CrBiMoSb$_3$ (Pm, #6), +2.4% axial strain along [100] at fixed cross-section by DFT-PBEsol -> magnetic moment 0.60 μB/atom
CdMnTe$_2$ (Cm, #8), ε_[010] = +3.6%, uniaxial by DFT-PBE -> magnetic moment 0.00 μB/atom
PdFe$_3$ (R-3m, #166) by WC -> magnetic moment 2.11 μB/atom
ScMn$_6$Sn$_6$ (P6/mmm, #191), ferromagnetic by LDA (VWN) -> magnetic moment 0.96 μB/atom